DFT results

LAK on r²SCAN geometries run on amorphous InGaZnO4 of low density (5.24 g/cm³), O atom (neighbours Zn at 1.93 Å (which has 4 O), Ga at 1.94 Å (3 O), In at 2.23 Å (5 O), In at 2.27 Å (6 O); 3.09 Å from the defect) at an O vacancy holding one H (charge 0; as H on metal; the missing O was bonded to 2 Ga and 1 Zn; nearest metals Ga at 1.8 Å, Ga at 2.0 Å, Zn at 2.3 Å, In at 3.4 Å and In at 3.9 Å) (remark: a learned potential made the glass; it may ionize in a larger cell; this form is never the stable one in HSE06) finished: l = 0 component of the spin population in the atom's PAW augmentation sphere = 0.005 electrons, p contribution to the atom's net spin in its projector augmented-wave (PAW) sphere = 0.033 electrons